crystal	case	functional	remark	size of the quadrupole coupling C_Q of ¹¹⁵In (mean over 4 sites where that is In) [MHz]	size of the quadrupole coupling C_Q of ¹¹⁵In (lowest of 4 sites where that is In) [MHz]	size of the quadrupole coupling C_Q of ¹¹⁵In (highest of 4 sites where that is In) [MHz]	scatter (1σ) of the size of the quadrupole coupling C_Q of ¹¹⁵In (over 4 sites where that is In) [MHz]
indium zinc oxide (amorphous, 5 In per 1 Zn)	nearest metal to an H on metal at an O vacancy holding one H (charge +1)	HSE06 on r2SCAN geometries	such values missed their lab check, which had only other elements; a learned potential made the glass	179	151	203	26